{"compound": "Al1 N2 Ti1", "space_group": "I41/amd", "system": "palladium interstitial defect (Pd_i), alloy with ordered site occupancies", "method": "PBEsol on r2SCAN geometries", "remark": "not checked against measurements", "heat of solution of Pd from bulk palladium [eV]": 8.89}
{"compound": "Si2 V1", "space_group": "P6222", "system": "bromine interstitial defect (Br_i), most stable configuration, Br on the site of a displaced Si atom, 5 V and 9 Si neighboring Br, host Si left off lattice positions, relative to Br2 gas", "method": "r2SCAN meta-GGA", "remark": "not checked against measurements; the lowest interstitial has a host atom off its site, which may take a high barrier to reach; in the undisturbed crystal it would dissolve less, bind to vacancies much more strongly and perhaps move faster", "solution energy without ZPE correction [eV]": 8.02, "E_sol (with ZPE) [eV]": 8.04}